Simulation summary

Compound  Symmetry  Case  Theory  Remark  Result
Ti5Si3  P63/mcm  interstitial Cl, most stable site, Cl next to 6 Ti  r²SCAN  -  net Bader charge of chlorine -1.09 e; QTAIM atomic basin volume of Cl 16.7 Å³
hydroxylated monoclinic ZrO2(-111), with 4.5 bridging OH per nm²  -  Cl atom (bonded to Hf, and to Zr of the surface; accepting an H bond from O; one of 2 alike) of intact adsorbed HfCp2Cl2, coverage 0.75 per nm²  r2SCAN on r2SCAN+rVV10 geometries  partly dissociated, with a bond stretched by over 18%; at best metastable, as a reacted form is lower; a bond of the surface opens  Bader charge on Cl in the ground state -0.73 e; QTAIM charge of Cl in the presence of the core hole, including the hole's charge -0.02 e; adsorbate Bader electron gain in the core-hole state (overstates charge transfer) 0.16
clean (101) face of TiO2 in the anatase structure  -  Cl atom (bonded to Ti) of intact adsorbed TiCl4, θ = 0.86 nm⁻²  r2SCAN on r2SCAN+rVV10 geometries  -  Bader charge on Cl in the ground state -0.49 e; QTAIM charge of Cl in the presence of the core hole, including the hole's charge 0.11 e; adsorbate Bader electron gain in the core-hole state (overstates charge transfer) 0.36
clean (10-10) surface of GaN  -  Cl atom (in AlCl2; bonded to Al, and to Ga of the surface) of reacted AlCl3 (split into AlCl2 (on Ga and N) and Cl (on Ga)), θ = 1.01 nm⁻²  r2SCAN on r2SCAN+rVV10 geometries  other products may be lower  Bader charge on Cl in the ground state -0.73 e; QTAIM charge of Cl in the presence of the core hole, including the hole's charge 0.00 e; adsorbate Bader electron gain in the core-hole state (overstates charge transfer) 0.24